When the (100) surface of InAl4P2As3 [Imm2] (4.0 Å film) is calculated with TASK, the ionization potential is 5.4 eV. When Zr substituting for Nb (4-fold site) in SrNb5O8 [P4/m] (1 in 10) is calculated with MS1 (remark: doubtful: the average over energy may be far from the value at the Fermi level itself, and can even change the other way), the density of states within about 0.4 eV of the Fermi level is 0.203 states/eV per atom.